First-principles data

At the LDA level, a sheet of Ti2STeSe2 (remark: doubtful: the cell and its end members may not have kept one structure) shows a ΔE_mix vs. isostructural 2D Ti2SSe3 and 2D Ti2STe3 of 2.771 meV/atom.